DFT results

With RPBE, we obtain for the (101̄4) face of rhombohedral hafnium titanium nitride (HfTiN₂) in R3̄m, #166 a H adsorption energy (RPBE) of -0.21 eV, a ΔE_ads(OH) at the RPBE level of -1.479 eV and a RPBE adsorption energy difference ΔE_H − ΔE_OH of 1.27 eV.

Calculations on interstitial N in Co2Al5 in P63/mmc with r2SCAN yield a binding energy of a single interstitial N atom of -0.13 eV, a partial atomic volume of a single added N atom of 6.4 Å3 and a ΔM_tot of the cell on adding one N atom of 0.00 Bohr magnetons.

With r2SCAN, we obtain for the (100) face of monoclinic palladium sulfide (Pd₅S₂) in C2/c, #15 an E_vac − EF of 5.24 eV.

Calculations on tetragonal AgCuZnSiTe₄(110) surface in I4̄, #82 with r2SCAN (remark: on (110), next to Cu, Te and Zn) yield a H₂ dissociated-state energy with the fragments next to each other (r2SCAN meta-GGA) of 0.25 eV.

With r2SCAN, we obtain for the (130) surface of V20BeSi4C7 in Cmm2 an E_surf of 3.14 J/m2.

Calculations on La4PtCu3 in Pmm2 with r2SCAN, from the Fermi surface yield a ⟨ωp⟩ of 3.41 eV.

Calculations on the (112) face of monoclinic neodymium vanadium oxide (NdVO₃) in P2₁/m, #11 with r2SCAN+U yield an adsorption energy of atomic hydrogen on a surface anion of -0.01 eV.

With r2SCAN, we obtain for Ti2Nb2C3 in R-3m a cell volume per atom of 11.9 Å³/atom.